DFT results

[r²SCAN on HSE06 geometries] wurtzite GaN in P63mc, Li on Ga's site next to O on N's site, charge 0, spin 1/2, about Cs symmetry, nucleus: Ga with 4 N at 1.92 to 1.96 Å, 1.94 Å from the atom with the most spin, mean of 2 alike (remark: the isotropic part lacks core polarization; in a test radical the isotropic part was over 25% off the all-electron value): isotropic ⁶⁹Ga hyperfine coupling a = -91.6 MHz, axial ⁶⁹Ga hyperfine coupling b (A∥ = a + 2b) = 1.15 MHz
[PBEsol on HSE06 geometries] monoclinic Ga2O3, defect pair of a substitutional Mg impurity at the Ga site and a substitutional In impurity at the Ga site (Mg_Ga–In_Ga), charge +1, spin 1, on the Ga site with 6 O at a mean 2.00 Å and the Ga site with 6 O at a mean 2.00 Å, about C1 symmetry, nucleus: Ga with 6 O at 1.92 to 2.12 Å, 2.12 Å from the atom with the most spin (remark: the isotropic part lacks core polarization): isotropic ⁶⁹Ga hyperfine coupling a = -20.8 MHz, axial ⁶⁹Ga hyperfine coupling b (A∥ = a + 2b) = 0.20 MHz